First-principles data

CsRuHgAs (P4/nmm)
functional: r2SCAN
D_calc: 7.36 g/cm^3
E_compound − E_competing phases: -5 meV atom⁻¹
cohesive energy: 3.00 eV atom⁻¹
density of states at the Fermi energy: 0.56 per eV per atom

Hf5Si3N (P63/mcm)
functional: PBEsol
fully quasi-harmonic average linear thermal expansivity at room temperature using the PBEsol functional: 7.7 ppm/K
magnitude ratio of negative to positive mode contributions to the CTE at room temperature (PBEsol): 0.0 %
mismatch in average coefficient of linear thermal expansion (CLTE) between 300 and 1000 K against a reference of 8 × 10⁻⁶/K (PBEsol): 0.2 ppm/K

MgIn2Se4 (Imma)
functional: a fit to the RPA's screening (on r2SCAN's bands)
screening wave vector: 1.20 Å⁻¹

CdSb2Br2 (R-3m)
functional: r2SCAN+rVV10
cell volume per atom: 32.3 A^3/atom